{"compound": "plutonium aluminum boride (PuAlB4)", "space_group": "Pbam", "method": "r2SCAN", "Pu 6d projected DOS at the Fermi level (states/eV per Pu atom)": 0.030, "Pu 5f projected DOS at the Fermi level (states/eV per Pu atom)": 0.57, "Al 3p projected DOS at the Fermi level (states/eV per Al atom)": 0.004, "B 2p projected DOS at the Fermi level (states/eV per B atom)": 0.010}
{"compound": "niobium platinum selenide (NbPt2Se3)", "space_group": "P2_1/m", "method": "r²SCAN+rVV10", "Pt 5d projected DOS at the Fermi level (states/eV per Pt atom)": 0.36, "Nb 4d projected DOS at the Fermi level (states/eV per Nb atom)": 0.51, "Se 4p projected DOS at the Fermi level (states/eV per Se atom)": 0.31}
{"compound": "lanthanum cobalt antimonide (LaCoSb3)", "space_group": "Pbcm", "method": "r2SCAN", "La 5d projected DOS at the Fermi level (states/eV per La atom)": 0.28, "La 4f projected DOS at the Fermi level (states/eV per La atom)": 0.076, "Co 3d projected DOS at the Fermi level (states/eV per Co atom)": 0.70, "Sb 5s projected DOS at the Fermi level (states/eV per Sb atom)": 0.032, "Sb 5p projected DOS at the Fermi level (states/eV per Sb atom)": 0.25}
{"compound": "Ta3Mn2Ru", "space_group": "P4/mmm", "method": "r2SCAN", "Ta 5d projected DOS at the Fermi level (states/eV per Ta atom)": 0.35, "Mn 3d projected DOS at the Fermi level (states/eV per Mn atom)": 0.29, "Ru 4d projected DOS at the Fermi level (states/eV per Ru atom)": 0.30}
{"compound": "Hf-Zr-Zn compound Hf2ZrZn3", "space_group": "P4/mmm", "method": "r2SCAN", "Hf 5d projected DOS at the Fermi level (states/eV per Hf atom)": 0.30, "Zr 4d projected DOS at the Fermi level (states/eV per Zr atom)": 0.29, "Zn 3d projected DOS at the Fermi level (states/eV per Zn atom)": 0.005}
{"compound": "Ni4ZnGa", "space_group": "C2/m", "method": "r2SCAN", "Ni 3d projected DOS at the Fermi level (states/eV per Ni atom)": 0.78, "Zn 3d projected DOS at the Fermi level (states/eV per Zn atom)": 0.017, "Ga 4s projected DOS at the Fermi level (states/eV per Ga atom)": 0.062, "Ga 4p projected DOS at the Fermi level (states/eV per Ga atom)": 0.23}
{"compound": "magnesium iridium boride (MgIr2B2)", "space_group": "I4/mmm", "method": "r2SCAN", "Ir 5d projected DOS at the Fermi level (states/eV per Ir atom)": 0.24, "B 2p projected DOS at the Fermi level (states/eV per B atom)": 0.059}
{"compound": "calcium magnesium rhodium germanide (CaMgRhGe2)", "space_group": "I-4m2", "method": "r2SCAN", "Ca 3d projected DOS at the Fermi level (states/eV per Ca atom)": 0.46, "Rh 4d projected DOS at the Fermi level (states/eV per Rh atom)": 1.02, "Ge 4s projected DOS at the Fermi level (states/eV per Ge atom)": 0.045, "Ge 4p projected DOS at the Fermi level (states/eV per Ge atom)": 0.58}
{"compound": "Mg-Zn-In compound Mg3Zn2In", "space_group": "Cmmm", "method": "r2SCAN", "Zn 3d projected DOS at the Fermi level (states/eV per Zn atom)": 0.005, "In 5s projected DOS at the Fermi level (states/eV per In atom)": 0.097, "In 5p projected DOS at the Fermi level (states/eV per In atom)": 0.48}
{"compound": "La-Au-Ga-Al compound LaAu2GaAl", "space_group": "P4/nmm", "method": "r2SCAN", "La 5d projected DOS at the Fermi level (states/eV per La atom)": 1.03, "La 4f projected DOS at the Fermi level (states/eV per La atom)": 0.10, "Au 5d projected DOS at the Fermi level (states/eV per Au atom)": 0.12, "Ga 4s projected DOS at the Fermi level (states/eV per Ga atom)": 0.058, "Ga 4p projected DOS at the Fermi level (states/eV per Ga atom)": 0.36, "Al 3p projected DOS at the Fermi level (states/eV per Al atom)": 0.58}
{"compound": "bismuth scandium osmium oxide (BiScOsO6)", "space_group": "P-31c", "method": "r2SCAN", "Bi 6s projected DOS at the Fermi level (states/eV per Bi atom)": 0.047, "Bi 6p projected DOS at the Fermi level (states/eV per Bi atom)": 0.049, "Sc 3d projected DOS at the Fermi level (states/eV per Sc atom)": 0.056, "Os 5d projected DOS at the Fermi level (states/eV per Os atom)": 1.49, "O 2p projected DOS at the Fermi level (states/eV per O atom)": 0.30}
{"compound": "La2MgIr2", "space_group": "C2/c", "method": "r2SCAN", "La 5d projected DOS at the Fermi level (states/eV per La atom)": 0.44, "La 4f projected DOS at the Fermi level (states/eV per La atom)": 0.044, "Ir 5d projected DOS at the Fermi level (states/eV per Ir atom)": 0.22}
{"compound": "barium platinum phosphide (BaPt2P2)", "space_group": "I4/mmm", "method": "r2SCAN", "Ba 5d projected DOS at the Fermi level (states/eV per Ba atom)": 0.53, "Pt 5d projected DOS at the Fermi level (states/eV per Pt atom)": 0.32, "P 3p projected DOS at the Fermi level (states/eV per P atom)": 0.33}
{"compound": "Y-Pd-Al compound Y2PdAl8", "space_group": "P4/mmm", "method": "r2SCAN", "Y 4d projected DOS at the Fermi level (states/eV per Y atom)": 0.43, "Pd 4d projected DOS at the Fermi level (states/eV per Pd atom)": 0.11, "Al 3p projected DOS at the Fermi level (states/eV per Al atom)": 0.19}
{"compound": "ZrIr5Al4", "space_group": "P4/mmm", "method": "r2SCAN", "Zr 4d projected DOS at the Fermi level (states/eV per Zr atom)": 0.74, "Ir 5d projected DOS at the Fermi level (states/eV per Ir atom)": 0.17, "Al 3p projected DOS at the Fermi level (states/eV per Al atom)": 0.063}
{"compound": "hafnium zinc carbide (Hf2ZnC)", "space_group": "R-3m", "method": "r2SCAN", "Hf 5d projected DOS at the Fermi level (states/eV per Hf atom)": 0.58, "Zn 3d projected DOS at the Fermi level (states/eV per Zn atom)": 0.008, "C 2p projected DOS at the Fermi level (states/eV per C atom)": 0.13}
{"compound": "La8PdAu2", "space_group": "C2/m", "method": "r2SCAN", "La 5d projected DOS at the Fermi level (states/eV per La atom)": 0.84, "La 4f projected DOS at the Fermi level (states/eV per La atom)": 0.11, "Pd 4d projected DOS at the Fermi level (states/eV per Pd atom)": 0.16, "Au 5d projected DOS at the Fermi level (states/eV per Au atom)": 0.059}
{"compound": "Sc-In-Ga compound Sc5InGa2", "space_group": "I4/mcm", "method": "r2SCAN", "Sc 3d projected DOS at the Fermi level (states/eV per Sc atom)": 0.73, "In 5s projected DOS at the Fermi level (states/eV per In atom)": 0.005, "In 5p projected DOS at the Fermi level (states/eV per In atom)": 0.082, "Ga 4s projected DOS at the Fermi level (states/eV per Ga atom)": 0.016, "Ga 4p projected DOS at the Fermi level (states/eV per Ga atom)": 0.19}
{"compound": "Au-Ga compound Au8Ga", "space_group": "I4/mmm", "method": "r2SCAN", "Au 5d projected DOS at the Fermi level (states/eV per Au atom)": 0.099, "Ga 4s projected DOS at the Fermi level (states/eV per Ga atom)": 0.14, "Ga 4p projected DOS at the Fermi level (states/eV per Ga atom)": 0.50}
{"compound": "strontium palladium gallium silicide (Sr2Pd3Ga4Si)", "space_group": "P-4m2", "method": "r2SCAN", "Sr 4d projected DOS at the Fermi level (states/eV per Sr atom)": 0.47, "Pd 4d projected DOS at the Fermi level (states/eV per Pd atom)": 0.24, "Ga 4s projected DOS at the Fermi level (states/eV per Ga atom)": 0.062, "Ga 4p projected DOS at the Fermi level (states/eV per Ga atom)": 0.53, "Si 3p projected DOS at the Fermi level (states/eV per Si atom)": 0.22}
{"compound": "barium strontium niobium oxide (Ba5Sr2Nb3O15)", "space_group": "I4", "method": "r2SCAN", "Ba 5d projected DOS at the Fermi level (states/eV per Ba atom)": 0.033, "Sr 4d projected DOS at the Fermi level (states/eV per Sr atom)": 0.040, "Nb 4d projected DOS at the Fermi level (states/eV per Nb atom)": 0.010, "O 2p projected DOS at the Fermi level (states/eV per O atom)": 0.60}
{"compound": "Lu-Ir-Ga compound Lu3Ir3Ga8", "space_group": "Immm", "method": "r2SCAN", "Lu 5d projected DOS at the Fermi level (states/eV per Lu atom)": 0.50, "Lu 4f projected DOS at the Fermi level (states/eV per Lu atom)": 0.003, "Ir 5d projected DOS at the Fermi level (states/eV per Ir atom)": 0.47, "Ga 4s projected DOS at the Fermi level (states/eV per Ga atom)": 0.030, "Ga 4p projected DOS at the Fermi level (states/eV per Ga atom)": 0.28}
{"compound": "yttrium palladium sulfide (YPd5S)", "space_group": "P4/mmm", "method": "r2SCAN", "Y 4d projected DOS at the Fermi level (states/eV per Y atom)": 0.37, "Pd 4d projected DOS at the Fermi level (states/eV per Pd atom)": 0.40, "S 3p projected DOS at the Fermi level (states/eV per S atom)": 0.75}
{"compound": "lanthanum nickel palladium phosphide (LaNiPdP2)", "space_group": "P4/nmm", "method": "r2SCAN", "La 5d projected DOS at the Fermi level (states/eV per La atom)": 0.25, "La 4f projected DOS at the Fermi level (states/eV per La atom)": 0.080, "Ni 3d projected DOS at the Fermi level (states/eV per Ni atom)": 0.32, "Pd 4d projected DOS at the Fermi level (states/eV per Pd atom)": 0.40, "P 3p projected DOS at the Fermi level (states/eV per P atom)": 0.30}